Simulation summary

[RPA@r2SCAN] CsRbH2Br3Cl (C2): energy of mixing from CsRbH2Cl4 and CsRbH2Br4 in the I422 structure = -3.387 meV/atom